{"formula": "(011) ScRuGa surface", "sg": "Imma, No. 74", "case": "top layer Sc, then Ru", "xc": "r2SCAN meta-GGA", "work function [eV]": 4.0}
{"formula": "(10-11) MgIr3Si7 surface", "sg": "R-3c, No. 167", "case": "top layer Si, then Si, IrSi and Si", "xc": "r2SCAN meta-GGA", "work function [eV]": 4.7}